## ordered Ga0.25Al0.75N (P-4m2)
DFT (PBEsol) results
bulk elastic modulus: 199 GPa

## CdZnTe2 (P-4m2)
DFT (PBEsol) results
bulk elastic modulus: 46 GPa

## elpasolite YNaCs2Br6 (Fm-3m)
DFT (PBEsol) results
bulk elastic modulus: 18 GPa

## Nb2TaCN2 (P-6m2)
SevenNet-l3i5 (machine-learned potential) results
bulk elastic modulus: 326 GPa

## Mg2YB6 (R-3m)
DFT (PBEsol) results
bulk elastic modulus: 158 GPa

## half-Heusler SnAuLu
PET-OMAD-S (machine-learned potential) results
bulk elastic modulus: 91 GPa

## rocksalt CaS (Fm-3m), +2% [001] uniaxial strain
DFT (PBEsol) results
bulk elastic modulus: 58 GPa
measured: CaS (oldhamite, Fm-3m): bulk modulus 56.7 GPa (isothermal, high-pressure XRD)

## TaRu3 (Pm-3m)
PET-OMAD-S (machine-learned potential) results
bulk elastic modulus: 290 GPa

## vacancy-ordered double perovskite PtCs2Cl6
DFT (PBEsol) results
bulk elastic modulus: 12 GPa

## GaBP2 (P3m1)
PET-OMat-S (machine-learned potential) results
bulk elastic modulus: 102 GPa

## rhombohedral YOF (R-3m)
PET-OMAD-S (machine-learned potential) results
bulk elastic modulus: 137 GPa

## cubic antiperovskite Sr3NBi
DFT (PBEsol) results
bulk elastic modulus: 48 GPa